DFT results

RbInTe2 (I4/mcm, no. 140) was studied in r2SCAN+rVV10, where its calculated band gap equals 1.4 eV.
Ca3Zn3Te2O12 (Ia-3d) was studied in r2SCANh, where its static permittivity equals 10.
The (100) facet of Sm (Fm-3m, no. 225) was studied in r2SCAN, where its surface energy equals 0.9 J/m².
Within r2SCAN, SmTaN2 (Pnma, no. 62) is found to have a density of 11.41 g/cm³, an energy above competing phases of -8 meV/atom and a states at Fermi level of 0.20 per eV per atom.
Zr2Se3S3 (Pm, no. 6) was studied in rev-vdW-DF2, where its calculated least direct gap equals 0.52 eV.
Within r2SCAN, the (110) facet of GdAg4Cd (F-43m, no. 216) is found to have a surface energy of 1.1 J/m².
Ni6SbTe2 (I-4m2) was studied in r2SCAN+rVV10, where its net moment equals 0.0 μB per atom.
Within r2SCAN, HgZnSeS (R3m, no. 160) is found to have a lattice thermal conductivity in its best direction at 300 K by the Boltzmann equation in r2SCAN of 2.43 W/(m K).